Lu2 Nb1 O8 Ta1 in P2; DD-RSH-CAM; theoretical widest DOS gap near the Fermi level E_F 6.590 eV; theoretical HOMO-LUMO gap 6.590 eV
C1 Cr1 Mo1 Si2 Y2 in Cm, (010) slab, 5.6 Å film; r²SCAN+rVV10 (remark: doubtful: the run may have ended in a false, metastable or unconverged electronic or spin state); magnetization M 0.5 μB per atom
CuSnBiSe3 in P21/m, (010) surface, 8.1 Å film; r2SCAN meta-GGA; surface energy per unit area 0.2 J m-2
Ca3 Ge2 O8 Sr1 in Amm2; rigid-ion Morse (force field); B_0 153 GPa
Ni1 Sb3 Ti5 in P6₃/mcm, magnesium-on-titanium substitution (8-fold site), 1 in 20; r²SCAN+SOC; N(E) within ~0.4 eV of E_F 0.697 states/eV per atom
In1 Ir2 O6 in P-31m, neutral interstitial helium, 27-atom cell, from the pure elements; SevenNet-l3i5 (machine-learned potential); E_f 1.0 eV
Co1 Fe1 Ni8 in P4/m; HSE06 hybrid DFT; N(E) within ~0.4 eV of E_F 0.356 states/eV per atom; spin polarisation in the vicinity of the Fermi level -43.20 %; maximum site-projected spin moment 3.504 μ_B
AlBN2 in P-4m2, (100) surface, 7.0 Å film; HSE06 hybrid DFT; theoretical band-gap energy 3.5 eV
V4Ru3Co in P4/mmm, (110) surface, 10.5 Å film; DFT (PBEsol); surface energy per unit area 2.5 J m-2
As1 Hg1 Pd5 in P4/mmm, copper-on-palladium substitution (12-fold site), 1 in 20; HSE06 hybrid DFT; N(E) within ~0.4 eV of E_F 0.242 states/eV per atom
F3 Li3 Mo1 O3 in R3; HSE06 hybrid DFT; theoretical band-gap energy 5.7 eV
Ga2 Mn1 O8 W1 in Cmmm; SOGGA11-X; theoretical widest DOS gap near the Fermi level E_F 3.834 eV; theoretical HOMO-LUMO gap 3.834 eV; maximum site-projected spin moment 3.023 μ_B
Ag1 N4 Na1 Ta2 in I-4; DFT (PBEsol); theoretical band-gap energy 1.6 eV
Al5 Fe1 Ru4 in P4/mmm, (110) slab, 6.3 Å film; MACE-MPA-0 (machine-learned potential); surface energy per unit area 2.1 J m-2
Ag3 Co5 in Imm2; EAM (force field); lowest zone-centre optic mode frequency (negative when imaginary) 47.07 cm^-1
Ti3Ir2NiGa2Si in Amm2; r²SCAN+rVV10; mean atomic volume 14 Å³/atom
Ga2 Pd1 Ru1 in Fm-3m, (110) slab, 4.3 Å film; r2SCAN meta-GGA; mean nearest-neighbor separation 2.589 Å; geometric slab thickness excluding atomic radii 2.358 Å; minimum interatomic distance 2.549 Å
BaInTaO5, (110) film, about 11 Å thick (on the ordered crystal's own axes), with Ra for the outermost Ba; r2SCAN meta-GGA; VBM depth below vacuum 5.3 eV
Co2PtNi2Al5 in P4/mmm; DFT (PBEsol); lowest zone-centre optic mode frequency (negative when imaginary) 64.95 cm^-1
Al1 Au4 Y5 in P4/mmm, (101) slab, 13.9 Å film; r²SCAN+SOC; electron work function 3.6 eV
Mg2 S1 Se4 Zn3 in Imm2; DFT (PBEsol); E_f -0.9 eV/atom
Pt3SeTe5 in P31m, (10-10) surface, 18.1 Å film; SG4; N(E) within ~0.2 eV of E_F 0.370 states/eV per atom
Al3 Ir2 Mn1 in P4/mmm; mBEEF (remark: doubtful: it includes the strain energy of another functional's geometry); E_f -0.8 eV/atom
SrCa2Zn2 in P4/mbm; PET-OMAD-S (machine-learned potential) (remark: doubtful: it relaxed to a cell whose proportions differ from the given one's by over 8%); E_f -0.1 eV/atom
W3MoCr2 in P4/mmm, (101) surface, 8.7 Å film; HSE06 hybrid DFT; N(E) within ~0.2 eV of E_F 0.609 states/eV per atom
Hf5 Ir1 Ni2 in Fmmm, neutral vacancy on the hafnium sublattice (15-fold site), 32-atom cell; r2SCAN meta-GGA; mean radial shift ⟨Δr⟩ of the defect's first neighbours (negative if inward) -0.015 Å; largest displacement magnitude among host-lattice atoms 0.401 Å
C2 Hf1 Ta3 in C2/m; DFT (PBEsol); N(E) within ~0.4 eV of E_F 0.513 states/eV per atom
LiAgAl2S4 in I-4, As substituting for S, 1 in 16; PET-OMat-S (machine-learned potential); substitution energy E_sub 2.5 eV
rock-salt ZrN in Fm-3m, Y substituting for Zr, 1 in 16; HSE06 hybrid DFT (remark: doubtful); substitution energy E_sub 0.1 eV
strontium stannate in Imma, silicon-on-tin substitution, 25% Si; B3LYP+SOC; theoretical widest DOS gap near the Fermi level E_F 3.377 eV; theoretical HOMO-LUMO gap 3.377 eV [lab value: undoped SrSnO3 (Pnma): band gap 4.0 eV (approximate value)]
Ga2 In3 P5 in I-4m2, (100) slab, 8.0 Å film; HSE06 hybrid DFT; VBM depth below vacuum 5.6 eV
Mg2LaSi2 in I4/mmm, As substituting for Si, 10% As; vdW-DF; N(E) within ~0.4 eV of E_F 0.414 states/eV per atom